| formula | system | functional | remark | mean energy of the lowest majority-spin Nb d level in the conduction band (above the valence band edge) [eV] | bottom of the lowest majority-spin Nb d level in the conduction band (above the valence band edge) [eV] | top of the lowest majority-spin Nb d level in the conduction band (above the valence band edge) [eV] | occupancy of the lowest majority-spin Nb d level in the conduction band [%] | share on Nb of the lowest majority-spin Nb d level in the conduction band [%] |
|---|---|---|---|---|---|---|---|---|
| InGaZnO4 (R3m) with Nb on 11.1% of the Zn sites (1.4×10²¹ cm⁻³) | crystal with Ga and Zn in separate layers, periodic array of neutral dopants, at the undoped r2SCAN lattice, no spin-orbit coupling | LAK on r2SCAN geometries | not checked against measurements | 3.30 | 3.23 | 3.41 | 96 | 76 |
| ZnO (hexagonal, P63mc) with 6.25% Nb occupancy on the Zn site (2.6×10²¹ cm⁻³) | without spin-orbit coupling, periodic arrangement of neutral dopant atoms, undoped bulk r2SCAN cell dimensions | LAK on r2SCAN geometries | not checked against measurements | 2.41 | 2.33 | 2.51 | 100 | 79 |
| SnO2 (tetragonal, P42/mnm) with 4.17% Nb occupancy of the Sn site (1.1×10²¹ cm⁻³) | without spin-orbit coupling, periodic arrangement of neutral dopant atoms, undoped bulk r2SCAN cell dimensions | r2SCAN meta-GGA | not checked against measurements; dopant states pin the Fermi level, so the carrier count is an estimate | 2.57 | 2.53 | 2.59 | 78 | 74 |
| InGaZnO4 (space group R3m) with 6.25% Nb substitution on the Zn sublattice (7.7×10²⁰ cm⁻³) | layered Ga/Zn ordering, periodically repeated neutral impurities, r2SCAN lattice of the pure host crystal, spin-orbit coupling not included | TASK on r2SCAN geometries | not checked against measurements; dopant states pin the Fermi level, so the carrier count is an estimate | 3.72 | 3.71 | 3.72 | 89 | 77 |
| β-Ga2O3 (C2/m) with Nb on 4.17% of the Ga sites (1.6×10²¹ cm⁻³) | periodic array of neutral dopants, site beside 6 O, at the undoped r2SCAN lattice, site symmetry m, no spin-orbit coupling | HSE06 on r2SCAN geometries | not checked against measurements; dopant states pin the Fermi level, so the carrier count is an estimate | 4.48 | 4.47 | 4.49 | 100 | 79 |